Calculated properties

## orthorhombic Rb2AgNbS4 (Fddd), V_Nb
DD-RSH-CAM results
remark: further charges may be stable
transition level ε(−/+) measured from the VBM: 2.52 eV
transition level ε(−/+) measured down from the CBM: 1.70 eV

## MgZn2N2 (P-3m1), Al on Mg's site
DFT-HSE06 results
transition level ε(0/+) measured from the VBM: 1.45 eV
transition level ε(0/+) measured down from the CBM: 0.00 eV

## orthorhombic BaSbO(BO3) (Pnma), Sb_Ba
DFT-HSE06 results
transition level ε(3−/+) measured from the VBM: 3.02 eV
transition level ε(3−/+) measured down from the CBM: 1.81 eV

## BiB3O6 (Pca21), C on O's site, site 4a at 0.21 0.31 0.54
DFT-HSE06 results
transition level ε(0/+) measured from the VBM: 2.44 eV
transition level ε(0/+) measured down from the CBM: 2.93 eV
transition level ε(2−/0) measured from the VBM: 3.16 eV
transition level ε(2−/0) measured down from the CBM: 2.21 eV